First-principles data

When PbTiI$_{6}$ (R3) is calculated with LDA, the hole effective mass (harmonic mean over directions) is 0.593 m₀.
We ran PBE on 15R-ZnS (R3m) and found that its calculated minimum vertical band gap is 2.040 eV. In experiments on ZnS (β, F-43m), the band gap is 3.54 eV (300 K).
We ran revPBE on SiSn (Cm) and found that its density of states at the Fermi level is 0.440 states/eV per atom.
When rock-salt InAs (Fm-3m) is calculated with r²SCAN, the electronic density of states near the Fermi level (within about 0.2 eV) is 0.538 states/eV per atom, the average Fermi velocity is 7.888 10⁵ m/s, the shear modulus (VRH average) is 32.52 GPa, the Young's modulus E in the Hill approximation is 84.85 GPa, the second-order elastic constant C$_{11}$ is 146.9 GPa and the second-order elastic constant C$_{12}$ is 35.13 GPa. In experiments on InAs (F-43m), the shear modulus is 28 GPa and the Young's modulus is 74 GPa.